Computed values

an O vacancy near the interface of amorphous Al2O3 on bixbyite In2O3(001), 5.2 Å into the amorphous Al2O3 from interface 1 by HISS (remark: one site in one model; shallow levels aren't counted; the defect moves or rebonds away from this site; a nearby site is lower; a lower state of another sort isn't counted; a lower structure may be missing) => equilibrium charge state (EF at the VBM of bixbyite-phase In2O3) 2 e, charge state of lowest formation energy with EF at the CBM of In2O3 in the bixbyite structure 1 e